A (11-20) film of RhCo3Pt (about 8 Å thick) was studied in PBEsol, where its density of states N(E) averaged over approximately EF ± 0.2 eV equals 1.270 states/eV per atom, its spin polarisation in the vicinity of the Fermi level equals -32.40 % and its largest single-site spin moment (m_max) equals 1.979 Bohr magnetons.

Within vdW-DF3-opt1, the (010) surface of Sr3Mg2Al4 [C2/m] (4.8 Å film) is found to have a density of states N(E) averaged over approximately EF ± 0.2 eV of 0.590 states/eV per atom.

Ca3PtGa3Sn2 (10-10) [P-62m] (film thickness 12.5 Å) was studied in v2-sregTM, where its density of states N(E) averaged over approximately EF ± 0.2 eV equals 0.496 states/eV per atom.

Ta2NbP3 [R32] was studied in TM, where its density of states N(E) averaged over approximately EF ± 0.2 eV equals 0.156 states/eV per atom.

Within HSE06, Pd2Ge (100) [I4/mmm] (film thickness 13.9 Å) is found to have a density of states N(E) averaged over approximately EF ± 0.2 eV of 0.304 states/eV per atom.

A (110)-oriented film of CaMgAuIn (around 12 Å in thickness, indices relative to the ordered structure's axes, outermost In exchanged for Zn) was studied in PBEsol (remark: doubtful), where its density of states N(E) averaged over approximately EF ± 0.2 eV equals 0.594 states/eV per atom.

Within r2SCAN, the (10-11) surface of VCu2 [P6/mmm] (10.0 Å film) is found to have a density of states N(E) averaged over approximately EF ± 0.2 eV of 0.525 states/eV per atom.

Hf5VRu4 (110) [P4/mmm] (film thickness 4.5 Å) was studied in PBEsol (remark: not the ground state; doubtful), where its density of states N(E) averaged over approximately EF ± 0.2 eV equals 0.774 states/eV per atom.

Within MVS, RhAgTe4 (100) [P2/m] (film thickness 10.2 Å) is found to have a density of states N(E) averaged over approximately EF ± 0.2 eV of 0.496 states/eV per atom.

Within PBEsol+SOC, TmAu2 (001) [I4/mmm] (film thickness 4.5 Å) is found to have a density of states N(E) averaged over approximately EF ± 0.2 eV of 3.136 states/eV per atom, a largest single-site spin moment (m_max) of 1.154 Bohr magnetons and a largest orbital moment magnitude on any atom of 2.169 Bohr magnetons.

Within LDA, the (101) surface of Ti3GaC [P4/mbm] (11.8 Å film) is found to have a density of states N(E) averaged over approximately EF ± 0.2 eV of 0.899 states/eV per atom.

Within MGGAC, In2CoNiSb2 (11-20) [R3m] (film thickness 8.7 Å) is found to have a density of states N(E) averaged over approximately EF ± 0.2 eV of 0.559 states/eV per atom.

Within PBEsol+SOC, CeNi2P2 [I4/mmm] is found to have a density of states N(E) averaged over approximately EF ± 0.2 eV of 1.204 states/eV per atom.

Within BLYP, TiRh5 [Cmmm] is found to have a density of states N(E) averaged over approximately EF ± 0.2 eV of 1.091 states/eV per atom.

RuZn3 (100) [I4/mmm] (film thickness 3.7 Å) was studied in HSE06, where its density of states N(E) averaged over approximately EF ± 0.2 eV equals 0.476 states/eV per atom.

Within r2SCAN+SOC, Y3Cu2Zn4 (110) [C2/m] (film thickness 7.9 Å) is found to have a density of states N(E) averaged over approximately EF ± 0.2 eV of 0.844 states/eV per atom.